[r²SCAN+rVV10] SrBi2 (P2_1/m): bulk modulus K = 32 GPa
[r²SCAN+rVV10 shifted to the HSE06 gap] C4H9ClO2S (P2_1/c): E_onset (direct absorption, α = 1/μm) = 6.12 eV, theoretical absorption onset relative to the band gap = 0.03 eV, E_onset (direct absorption, α = 10/μm) = 6.37 eV, direct-transition absorption coefficient α(589 nm) = 0.00 per μm, ideal solar cell efficiency for a 0.5 μm thick absorber with direct absorption only = 0.0 %
[r²SCAN] Hf2ZnN (Cmcm): modulus of the nitrogen nuclear quadrupole coupling e²Qq/h = 0.813 MHz, highest zero-field quadrupole resonance frequency of the N nuclei = 0.652 MHz
[r²SCAN shifted to the HSE06 gap] K2NpF8 (I4/mmm): static index of refraction (electronic only) = 1.51, electronic contribution to the dielectric constant = 2.29, RI at 589 nm = 1.54, birefringence Δn at long wavelengths = 0.022, Δn at 589 nm = 0.026, V-number = 30